First-principles data

Calculations on fcc Cu with MS2 yield a K$_{0}$ of 168 GPa. Experimentally, Cu (Fm-3m) has a bulk modulus of 140 GPa (fcc).